Computed values

With B3LYP-D4/C-PCM with 12 explicit outer waters, we obtain for [Ga(C3H2O4)(H2O)4]⁺ dissolved in water (octahedral, singlet, ligand bound by 2 carboxyl O; ligand, in any protonation state: malonate) an avg. d(Ga–O_carboxyl) of 1.958 angstrom, a mean gallium–oxygen distance for inner-sphere water ligands of 2.007 angstrom, a number of H-bonds donated by the solute to the outer waters of 7 and a total number of HBs accepted from the outer solvating waters of 3.
With B3LYP-D4/C-PCM with 12 explicit outer waters, we obtain for aqueous-phase [Ga(CHO2)(H2O)5]2+ (octahedral, singlet, ligand bound by 1 carboxyl O; ligand, in any protonation state: formate) an avg. d(Ga–O_carboxyl) of 2.001 angstrom, a mean gallium–oxygen distance for inner-sphere water ligands of 2.006 angstrom, a number of H-bonds donated by the solute to the outer waters of 9 and a total number of HBs accepted from the outer solvating waters of 3.